DFT (PBEsol) predicts that the band of the umbrella of CH3 bonded to Al (4 modes per cell) at the reacting site after the step O-SiMe3* + Al2Me6 → O-Al2Me5* + SiMe4 (earlier: SiMe3(NMe2) binds at O-H and loses NMe2 as HNMe2) on hydroxylated α-cristobalite SiO2(101) (single silanols, 4.9 OH/nm²) (cell covering 1.6 square nanometres) (remark: not checked against measurements; the product may have lower forms; rough, from few k-points) has an absolute IR intensity A per cell (E ∥ surface, both directions summed) of 160 km/mol. DFT (PBEsol) gives the band of the antisymmetric N-C stretch of CH3 bonded to N (one mode per cell) at the reacting site after the step Ge-H* + SiMe3(NMe2) → Ge-NMe2* + SiHMe3 on H/Ge(100)-(2×1) at 1 ML coverage (one H on each dimerized Ge) (cell covering 1.3 square nanometres) (remark: not checked against measurements; the product may have lower forms; rough, from few k-points) an absolute IR intensity A per cell (E ∥ surface, both directions summed) of 190 km/mol. r2SCAN+rVV10 predicts that the band of the C-Si stretch of SiH3 bonded to C (mixed with the symmetric Si-C stretch of C bonded to four Si; one mode per cell) at the reacting site after the step Si2H6(g) → SiH3* + SiH3* (at the two atoms of one dimer (bare Si and bare C)) on otherwise H-passivated Si(001)-(2×1) surface (cell covering 2.4 square nanometres) (remark: not checked against measurements; the product may have lower forms) has an infrared intensity I_⊥ (per cell, field perpendicular to the surface plane) of 19 km/mol. DFT (PBEsol) gives the band of the Si-O stretch of O bonded to Hf and Si (one mode per cell) at the reacting site after the step O-H* + SiMe3(NMe2) → O-SiMe3* + HNMe2 on a-HfO2 surface at a coverage of 6.7 OH/nm² (cell covering 1.2 square nanometres) (remark: not checked against measurements; one small patch, and a learned potential made the glass; the product may have lower forms; rough, from few k-points) an absolute IR intensity A per cell (E ∥ surface, both directions summed) of 320 km/mol. r2SCAN+rVV10 gives the band of the Mo-C stretch of CH3 bonded to Mo and Si (mixed with the skeletal bend at Si bonded to three C and three Mo; one mode per cell) at the reacting site after the step SiHMe3 → SiMe3* + H* on bare (110)-oriented Mo (cell covering 1.1 square nanometres) (remark: not checked against measurements; the product may have lower forms) an infrared intensity I_⊥ (per cell, field perpendicular to the surface plane) of 6.1 km/mol. rev-vdW-DF2 gives the band of the C-H stretch of CH3 bonded to C (the lower in wavenumber of 2 such; one mode per cell) at the reacting site before the step Et* + H* → C2H6 (earlier: C2H6 dissociates at a bond to H) on bare (111)-oriented Rh (cell covering 1.0 square nanometres) (remark: not checked against measurements) an infrared intensity I_⊥ (per cell, field perpendicular to the surface plane) of 14 km/mol. DFT (PBEsol) gives the band of the symmetric C-H stretch of CH3 bonded to Si (3 modes per cell) at the reacting site after the step O-H* + SiMe3(NMe2) → O-SiMe3* + HNMe2 on hydroxylated monoclinic ZrO2(001) (bridging OH density 7.5 nm⁻²) (cell covering 1.1 square nanometres) (remark: not checked against measurements; the product may have lower forms) an infrared intensity I_⊥ (per cell, field perpendicular to the surface plane) of 1.2 km/mol. DFT (PBEsol) gives the band of the bend of NH bonded to two Si (the higher in wavenumber of 2 such; 3 modes per cell) at the reacting site before the step N-H* + HfI4 → N-HfI3* + HI on β-Si3N4(0001) surface terminated with 6.0 NH2 and 6.0 NH per nm² (cell covering 1.5 square nanometres) (remark: not checked against measurements) an infrared intensity I_⊥ (per cell, field perpendicular to the surface plane) of 32 km/mol.